Computed values

Formula  Space group  Case  Method  Remark  Result
AlInPAs(11-20) surface  R3m, No. 160  t_film = 8.2 Å  PBEsol  doubtful: it includes the strain energy of another functional's geometry  surface energy γ 0.6 J m⁻²
Al5Ga2As7  P1, No. 1  Ga-site Mg (Mg_Ga), sublattice concentration 1/4  PBEsol  -  lattice constant a 5.686 Å; unit-cell parameter b 6.979 Å; c 9.019 Å; average bond length at the dopant site (4 nearest neighbors) 2.566 Å; lattice volume change on a per-atom basis 1.105 %
YSc4N5  C2/m  (100) surface, 14.1 Å film  PBE  -  mean NN distance 2.160 Å; film thickness measured between the outermost atomic centers 12.63 Å; minimum interatomic distance 2.021 Å
TiNbW2Al12  Fmmm  Hg substituting for Al (next to 8 Al, 1 Nb, 1 Ti and 2 W), 1 in 24  PBE  doubtful: the average over energy may be far from the value at the Fermi level itself, and can even change the other way  DOS within ~0.4 eV of EF 0.304 states/eV per atom